Computed values

## Al4P3As (R3m)
MACE-MPA-0 (machine-learned potential) results
min. optical phonon freq. at Γ (imag. as negative): 73.46 cm-1

## ordered Mg0.25Cd0.25Hg0.5Te (Pmm2)
PET-MAD-S 1.6+D3(BJ) (machine-learned potential) results
V/N: 34.3 A^3/atom

## Dy9Mn5Cu4 (Pmmm)
DFT-PBE results
ΔHf: 0.03 eV atom⁻¹

## Zn6CuO7 (Imm2)
DFT-PBE results
net magnetization: 0.07 μB per atom

## GaReMg4 (F-43m)
AM05 results
ΔHf: 0.68 eV atom⁻¹

## Pt2GeSi (Pmc21), -0.75% uniaxial strain along [010]
LAK results
density of states within about 0.4 eV of the Fermi energy: 0.221 states/eV per atom

## FeGe2 (Fmmm), -1% equibiaxial strain in (110)
DFT-PBEsol results
strain energy: 3.043 meV atom⁻¹
average in-plane stress (σxx + σyy)/2 (tensile > 0): -3.519 GPa

## ordered Hf0.5Zr0.5O2 (P21/m)
HSE06@PBE results
theoretical energy gap: 6.27 eV

## Nb6C5N (C2/m)
DFT (r2SCAN) results
V/N: 11.2 A^3/atom

## Ag6Mo (Fm-3m), uniaxially strained by -0.5% along [111]
DFT-PBE results
net magnetization: 0.59 μB per atom

## ordered Sn0.5Ge0.5S2 (Cmmm)
DFT-PBEsol results
remark: doubtful: it includes the strain energy of another functional's geometry
ΔHf: -0.15 eV atom⁻¹

## SrPbTi2O6 (I-42m), +2% uniaxial strain along [001]
DFT-PBE results
average transverse strain: -0.609 %